With MEAM (force field), we obtain for the (110) zinc-blende AlN surface (18.5 Å slab) a surface formation energy of 1.8 J m-2.

With SevenNet-l3i5 (machine-learned potential), we obtain for the (100) Pb4SnSe5 surface in I4/mmm (6.4 Å slab) a surface formation energy of 0.4 J m-2.

Calculations on the (001) surface of Si2C in Fd-3m (4.0 Å film) with DFT (PBE) (remark: doubtful: it includes the strain energy of another functional's geometry) yield a surface formation energy of 0.6 J m-2.

With MACE-MPA-0 (machine-learned potential), we obtain for the (110) PaSO surface in F-43m (6.3 Å slab) a surface formation energy of 0.0 J m-2.

Calculations on the (100) OsS2 surface in Pnnm (18.0 Å slab) with DFT (PBE) (remark: doubtful: it includes the strain energy of another functional's geometry) yield a surface formation energy of 2.1 J m-2.

Calculations on the (100) surface of IrCoNiSi6 in I4mm (7.7 Å film) with SevenNet-l3i5 (machine-learned potential) yield a surface formation energy of 1.3 J m-2.

Calculations on the (001) NaCl-type CdSe surface (17.2 Å slab) with DFT (PBE) yield a surface formation energy of 0.2 J m-2.

Calculations on the (110) WSnS2Te2 surface in Imm2 (10.7 Å slab) with revPBE (remark: doubtful: it includes the strain energy of another functional's geometry) yield a surface formation energy of 0.1 J m-2.